Computed values

Formula & Space group & System & Method & Result \\
\hline
Fe₄RhNi₃ & No. 51 & - & BEEF-vdW & DOS near EF (about ±0.4 eV) 0.965 states/eV per atom; degree of spin polarisation around EF -48.55 %; largest on-site spin moment 2.744 Bohr magnetons \\
PdTeSe & No. 11 & neutral Seᵢ, 48-atom supercell & HSE03 & DOS near EF (about ±0.4 eV) 0.408 states/eV per atom \\
Ta2WCo9 & P4/mmm & neutral W vacancy, 48-atom cell & r²SCAN & DOS near EF (about ±0.4 eV) 0.936 states/eV per atom \\
ZrNbTe₄ & No. 164 & neutral V_Zr, 24-atom supercell & r²SCAN+D3(BJ) & DOS near EF (about ±0.4 eV) 0.633 states/eV per atom \\
Pt₆Ag₃AuCu₄ & No. 1 & - & HSE & DOS near EF (about ±0.4 eV) 0.346 states/eV per atom \\
Ba2RuRhGe2 & P-4m2 & neutral Rh-on-Ru antisite, 24-atom cell & vdW-DF2 & DOS near EF (about ±0.4 eV) 0.597 states/eV per atom \\
Fe4Co3Mn & Pmmm & - & r²SCAN & DOS near EF (about ±0.4 eV) 0.489 states/eV per atom; degree of spin polarisation around EF -39.73 %; largest on-site spin moment 3.139 Bohr magnetons \\
BaCu₃S₃ & No. 148 & - & r²SCAN & DOS near EF (about ±0.4 eV) 0.641 states/eV per atom \\
PtPd₄Se₈ & No. 166 & Mo_Pd (site 1 of 2), Mo doping level: 6.25% & r²SCAN & DOS near EF (about ±0.4 eV) 0.411 states/eV per atom \\
Ti₆C₅F & No. 12 & neutral V_C (site 2 of 3), 36-atom supercell & HISS & DOS near EF (about ±0.4 eV) 0.249 states/eV per atom \\
YPdZnGe2 & I-4m2 & neutral Ge-on-Pd antisite, 25-atom cell & DFT-LDA & DOS near EF (about ±0.4 eV) 0.347 states/eV per atom \\
Zr₄Mo₄CN₇ & No. 6 & neutral V_Mo (site 3 of 4), 32-atom supercell & WC & DOS near EF (about ±0.4 eV) 0.387 states/eV per atom \\